Calculated properties

We ran DFT-r2SCAN on SnZrSi2CGe3 (space group Cm) and found that its average distance from the Zr site to the atoms in its nearest-neighbour shell is 2.236 Å.

We ran DFT-r2SCAN on Zr4CN3 (space group Pm) and found that its average distance from the Zr site to the atoms in its nearest-neighbour shell is 2.274 Å.

When Zr2FeLiO6 (space group R3) is calculated with DFT-HSE06 (remark: doubtful: the result may have an error that comes from the set-up or the analysis), the average distance from the Zr site to the atoms in its nearest-neighbour shell is 2.074 Å.